Computed values

| Crystal | Method | Interface energy per unit area [J m-2] |
|---|---|---|
| PtPb4/β-Ga2O3 (-201) | r²SCAN | 0.85 |